HSE run on CuNbO3 (P-1), (010) surface, 18.0 Å thick film finished: electron affinity = 3.8 eV
GGA-PBEsol run on SrZn, (001) film, about 12 Å thick, with Hg for the outermost Zn finished: density of electronic states g(E) within roughly 0.2 eV on either side of the Fermi level = 0.933 states/eV per atom
r²SCAN run on Al5N4As (Cm), neutral vacant aluminum site (Va_{Al}) (next to 3 N), 30-atom supercell, referenced to the pure elements finished: defect formation enthalpy ΔH_f = 4.8 eV
HSE run on BeGaAlSe4 (I-4), substitutional indium on the aluminum site (In_{Al}), 1 out of 8 finished: substitutional energy = 0.9 eV
HSE run on Y2IrNiAl (Imm2), neutral vacant nickel site (Va_{Ni}), 30-atom supercell, referenced to the pure elements (remark: doubtful: it includes the strain energy of another functional's geometry) finished: defect formation enthalpy ΔH_f = 1.7 eV
LDA run on Sc2Co2Si (Immm), (100) surface, 5.6 Å thick film finished: density of electronic states g(E) within roughly 0.2 eV on either side of the Fermi level = 0.914 states/eV per atom
MACE-MPA-0 (machine-learned potential) run on ordered AgCl0.5Br0.5 (Fmm2), (010) surface, 11.8 Å thick film finished: surface energy = 0.1 J/m²
WC run on Nb2WSi2 (P4/mbm), (100) surface, 9.8 Å thick film (remark: doubtful: it includes the strain energy of another functional's geometry) finished: surface energy = 2.7 J/m²
HSE run on Sc2NiAs (Amm2), (010) surface, 5.5 Å thick film (remark: doubtful: it includes the strain energy of another functional's geometry) finished: surface energy = 1.7 J/m²
GGA-PBEsol run on LaYAg2 (Fm-3m), (110) surface, 5.2 Å thick film finished: density of electronic states g(E) within roughly 0.2 eV on either side of the Fermi level = 1.493 states/eV per atom
HSE run on LiAuS2 (C2/m), (100) surface, 10.1 Å thick film (remark: doubtful: two programs disagree under PBEsol) finished: calculated band gap E_g = 1.4 eV
HSE run on RbSO2H (C2/m), substitutional barium on the rubidium site (Ba_{Rb}) (5-fold site), 1 out of 8 finished: length of lattice vector a = 10.28 Å, b lattice parameter = 5.880 Å, c-axis lattice parameter = 12.52 Å, change in average atomic volume = -0.050 %
PET-OMat-S (machine-learned potential) run on Na2SnI3Cl (Amm2) finished: bulk modulus B_0 = 11 GPa
r²SCAN run on PdGaAl (I4mm) finished: density of electronic states g(E) within roughly 0.2 eV on either side of the Fermi level = 0.223 states/eV per atom, average electron speed at the Fermi level = 10.63 10⁵ m/s
HSEsol+SOC run on In3Al2As4Sb (Imm2), (010) surface, 4.3 Å thick film finished: calculated minimum vertical band gap = 1.773 eV
r²SCAN run on InGa5PAs5 (P2), substitutional iron on the gallium site (Fe_{Ga}) (site 2 of 3), 1 out of 10 finished: length of lattice vector a = 5.694 Å, b lattice parameter = 5.692 Å, c-axis lattice parameter = 9.031 Å, mean dopant–neighbour distance over the 4 closest atoms = 2.427 Å, change in average atomic volume = -0.167 %
mBEEF run on BaCaAu10 (Pmmm), neutral Au vacancy (site 2 of 5), 24-atom cell finished: density of electronic states g(E) within roughly 0.4 eV on either side of the Fermi level = 0.334 states/eV per atom
GGA-PBEsol run on SrPd4Si (Pmma), neutral vacant silicon site (Va_{Si}), supercell size: 24 atoms finished: density of electronic states g(E) within roughly 0.4 eV on either side of the Fermi level = 0.455 states/eV per atom
GGA-PBEsol run on MgCoB (P4/nmm), neutral vacant cobalt site (Va_{Co}), 24-atom supercell, referenced to the pure elements finished: defect formation enthalpy ΔH_f = 2.9 eV
mBEEF run on ZrPtSe2Te2 (P-3m1), neutral vacant tellurium site (Va_{Te}), supercell size: 24 atoms finished: density of electronic states g(E) within roughly 0.4 eV on either side of the Fermi level = 0.356 states/eV per atom
GGA-PBEsol run on Sr4Cu2Al3 (C2/m), (110) surface, 11.7 Å thick film finished: density of electronic states g(E) within roughly 0.2 eV on either side of the Fermi level = 0.736 states/eV per atom
LDA run on ordered YTe0.5S0.5 (P6_3/mmc) finished: calculated band gap E_g = 0.0 eV
r2SCAN+D3(BJ)-ATM run on cesium hexafluorosilicate (Cs2SiF6) (Fm-3m), substitutional indium on the silicon site (In_{Si}), 1 out of 4 finished: total magnetic moment per cell = 0.985 μB, largest local spin magnetic moment μ_spin = 0.127 μB
GGA-PBEsol run on Sc3RhGa3Si2 (P-62m) finished: density of electronic states g(E) within roughly 0.2 eV on either side of the Fermi level = 0.307 states/eV per atom, polycrystalline shear modulus in the Voigt-Reuss-Hill approximation = 77.21 GPa, VRH-averaged elastic modulus E = 190.5 GPa, elastic modulus C11 = 202.6 GPa, elastic modulus C12 = 66.48 GPa, elastic modulus C13 = 81.53 GPa